{"formula": "a free-standing (011) film of 8 cation layers cut from polar orthorhombic (Pca21) HfO2", "case": "polar axis c, with 1 × (O replaced by 2 Cl) on each face per 37 Å² cell", "xc": "r²SCAN+rVV10", "remark": "not checked against measurements; it may have no barrier to the lower form; only metastable; the k-mesh can miss a band edge", "electron affinity χ of the positively poled surface, referenced to the bulk conduction band minimum [eV]": 3.04, "bulk-referenced electron affinity (negative polarization face) [eV]": 4.43}
{"formula": "freestanding (101)-oriented tetragonal ZrO2 (P42/nmc) thin film with a thickness of 4 cation layers", "case": "indexed on a 3.6 × 3.6 × 5.2 Å cell, bare", "xc": "one-shot HSE06 on r²SCAN+rVV10 orbitals and geometries", "remark": "not checked against measurements; the k-mesh can miss a band edge", "χ (bulk CBM, two-surface average) [eV]": 2.52}